compound, case, method, "mean distance from Si to 3 Ge neighbours (for the defect's Si, 64-site cell, one k-point) [Å]"
diamond-cubic germanium, "Si–Sn defect pair (Si_Ge–Sn_Ge), C3v-symmetric defect of charge 0, computed at the measured unit-cell dimensions", RPBE, 2.386